DFT results

aluminum nitride, $\mathrm{Ge_{Al}}$, charge 0, spin 1/2, about Cs symmetry, nucleus: Al with 4 N at 1.89 to 1.91 Å, 2.94 Å from the atom with the most spin, mean of 2 alike / HSE06 (remark: this charge is never the stable one; the isotropic part lacks core polarization) / a$_{iso}$(²⁷Al) -10.2 MHz / ²⁷Al anisotropic hyperfine constant b (A∥ = a + 2b) 1.43 MHz